DFT results

As4O7 (space group P-1) by r²SCAN → crystallographic density Dx 4.608 g/cc, average nearest-neighbor distance 1.797 Å, lattice constant c 7.003 Å, mean first-shell distance at the As site 2.103 Å
CoGa2 (space group P4/mmm) by rev-vdW-DF2 → C13 79.99 GPa, C33 280.9 GPa, C44 59.31 GPa, Poisson's ratio (Voigt–Reuss–Hill average) 0.276, longitudinal sound velocity vl (polycrystalline) 5.356 km s⁻¹, S-wave velocity of the polycrystalline material 2.979 km s⁻¹